DFT results

According to r2SCAN+rVV10, ordered Ga0.2Al0.8As (Cmc2_1) has a formation energy of -0.56 eV per atom.